{"compound": "Al4SnO7", "space_group": "Pmn21", "method": "DD-r2SCANH with spin-orbit coupling", "calculated E_gap [eV]": 6.2}
{"compound": "Zr12Tl3Sn", "space_group": "Im-3m", "system": "(100) surface", "method": "r2SCAN meta-GGA", "surface energy γ [J m-2]": 1.6}